Simulation summary

With r2SCAN+rVV10 on rescaled r2SCAN geometries, we obtain for interstitial helium in RuAl (Pm-3m, cubic) (He dissolved from He gas into its most stable position, adjacent to 2 Ru and 4 Al) (remark: not checked against measurements) a solution energy without ZPE correction of 4.66 eV and a ΔE_sol (with r2SCAN ZPE correction) of 4.76 eV.
With RPBE on rescaled r2SCAN geometries, we obtain for interstitial chlorine in RuSi (Pm-3m, cubic) (ground-state configuration, Cl adjacent to 2 Si and 4 Ru, for HCl reacting to give dissolved Cl and free H2) (remark: not checked against measurements; the small cell strains the interstitial, raising its energy) a solution energy without ZPE correction of 9.49 eV and a ΔE_sol (with r2SCAN ZPE correction) of 9.50 eV.
Calculations on substitutional ruthenium on the molybdenum site in MoP (P-6m2, hexagonal) with RPBE on r2SCAN geometries (remark: not checked against measurements) yield a defect formation energy of dissolved Ru, chemical potentials fixed by bulk Ru and bulk Mo of 0.84 eV.
Calculations on a single interstitial Al atom in a-Si4O5N2 (q = +3, midgap Fermi level, mean over the most stable site in each supercell) with DD-PBE0 on r2SCAN geometries (remark: not checked against measurements; a learned potential made the glass) yield a solution energy relative to a free Al atom of 0.32 eV.
With PBE0-D3(BJ) on r2SCAN+rVV10 geometries, we obtain for one Kr atom in amorphous SiO2 with one OH group to six Si (modelled as Si36O75H6) (at one cell's lowest site, centred 3.48 Å from the nearest atom of the undisturbed glass, closest contact Kr to O 3.50 Å) (remark: not checked against measurements; the glass is a bond-switching model) an E(host + dissolved gas) − E(host) − E(free gas) of -0.36 eV.
Calculations on substitutional titanium on the tantalum site in Ta2N (P-31m, trigonal) with optB86b-vdW on r2SCAN geometries (remark: not checked against measurements) yield a defect formation energy of dissolved Ti, chemical potentials fixed by bulk Ti and bulk Ta of -0.88 eV.
Calculations on interstitial nitrogen in Co (P63/mmc, hexagonal) (FM state, most stable position, N 6-fold coordinated to Co, N chemical potential from N2(g)) with RPBE (remark: this method missed its lab check on heats of solution) yield a solution energy without ZPE correction of 0.88 eV and a zero-point-corrected energy of solution ΔE_sol of 0.91 eV.
Calculations on substitutional silicon on the aluminum site in Al3Sc (Pm-3m, cubic) (chemical potentials bounded by the elemental phases or spontaneous vacancy formation, competing compounds not considered) with optB86b-vdW on r2SCAN geometries (remark: not checked against measurements) yield a defect formation energy of dissolved Si, Al-rich chemical potentials, bulk Si reference of 0.31 eV and a defect formation energy of dissolved Si, Sc-rich chemical potentials, bulk Si reference of -0.33 eV.
Calculations on interstitial aluminum in V2N (P-31m, trigonal) with RPBE on r2SCAN geometries (remark: not checked against measurements) yield an impurity formation energy of Al with μ_Al = E_bulk(Al) of 5.09 eV.
Calculations on a single Cu interstitial in amorphous SiOₓ, x = 1.75 (for q = 0, averaged over cells with only the lowest-energy site of each counted) with PBEsol on r2SCAN geometries (remark: not checked against measurements; the glass is a bond-switching model) yield an E_sol vs. bulk Cu of 3.23 eV and a solution energy relative to a free Cu atom of -0.84 eV.
Calculations on a single interstitial Nb atom in a-Ta2N (geometry-optimized from the largest cavities, site average) with PBEsol on r2SCAN geometries (remark: not checked against measurements; a learned potential made the glass; the glass settled further at some sites) yield an E_sol vs. bulk Nb of -0.46 eV.
With RPBE on r2SCAN geometries, we obtain for an extra Ag atom in amorphous TaC (relaxed from the largest voids, mean over sites) (remark: not checked against measurements; a learned potential made the glass; the glass settled further at some sites) an E_sol vs. bulk Ag of 1.05 eV.
Calculations on one Cl2 molecule in amorphous SiOCN (hydrogen content 11 at.%, cell composition Si40O40N18C10H14) (most stable site in a single supercell, center 2.9 Å from the nearest unperturbed host atom, shortest guest–host distance d(Cl–N) = 2.62 Å) with rev-vdW-DF2 on r2SCAN+rVV10 geometries (remark: not checked against measurements; the glass is a bond-switching model; for the intact gas, which may also react with the glass) yield an E(host + dissolved gas) − E(host) − E(free gas) of -0.81 eV.
Calculations on substitutional cobalt on the silicon site in TaSi2 (P6222, hexagonal) (chemical potentials bounded by the elemental phases or spontaneous vacancy formation, competing compounds not considered) with r2SCAN (remark: not checked against measurements) yield a defect formation energy of dissolved Co, Ta-rich chemical potentials, bulk Co reference of 0.31 eV and a defect formation energy of dissolved Co, Si-rich chemical potentials, bulk Co reference of 1.00 eV.
Calculations on an additional molybdenum atom in an a-C:H matrix with 36 atomic percent hydrogen (q = +2, midgap Fermi level, mean over the most stable site in each supercell) with r2SCAN+rVV10 on r2SCAN geometries (remark: not checked against measurements; the glass is a bond-switching model; charge or spin leaves the guest in some cells) yield an E_sol vs. bulk Mo of 5.43 eV and a solution energy relative to a free Mo atom of -0.56 eV.
Calculations on one Ar atom in Si3N4 with an amorphous structure (most stable site in a single supercell, center 2.36 Å from the nearest unperturbed host atom, shortest guest–host distance d(Ar–N) = 2.57 Å) with r2SCAN+rVV10 (remark: not checked against measurements; a learned potential made the glass) yield an E(host + dissolved gas) − E(host) − E(free gas) of 1.42 eV and a zero-point energy (ZPE) contribution to the energy of solution of 0.04 eV.